GaAl5P4As2 in P3m1, In substituting for Ga, 1 in 4 by DFT (LDA) => theoretical widest band gap in the vicinity of the Fermi level 0.946 eV, theoretical electronic gap between occupied and empty levels 0.946 eV
orthorhombic Sc2Se2Te in Immm, no. 71, bismuth replacing tellurium (Bi_Te), substitution level 1/9 by HISS => theoretical widest band gap in the vicinity of the Fermi level 1.087 eV, theoretical electronic gap between occupied and empty levels 1.087 eV, net spin magnetisation per cell 1 μB, highest spin magnetic moment among all atomic sites 0.418 μB